{"compound": "orthorhombic MnTiV2(100) surface", "space_group": "No. 71", "system": "7.3 Å thick film", "method": "r²SCAN", "remark": "doubtful", "vacuum work function [eV]": 3.72}
{"compound": "rhombohedral Al3Cu2Ni2(11-20) surface", "space_group": "No. 160", "system": "4.0 Å thick film", "method": "GGA-PBEsol", "vacuum work function [eV]": 4.44}